Calculations on orthorhombic BiF3 with DFT (PBEsol) yield a theoretical direct gap E_g,dir of 5.173 eV.
With SevenNet-0 (machine-learned potential), we obtain for Al4PtCo2Ru (space group Cmmm) an average volume per atom of 13 Å^3/atom.